DFT results

α-cristobalite SiO$_2$(101) with a single-silanol density of 4.9 nm⁻², band of the bend of OH bonded to Si (mixed with the Si-O stretch of OH bonded to Si; motion of the slab's own bonds; the 3rd highest in wavenumber of 3 such; one mode per cell) at the reacting site after the step O-H* + Mo(NtBu)2(NMe2)2 → O-Mo(NtBu)2(NMe2)* + HNMe2, simulation cell of 1.6 nm² / r2SCAN+rVV10 (remark: such values missed their lab check in r2SCAN+rVV10; the product may have lower forms) / harmonic wavenumber: 877 cm-1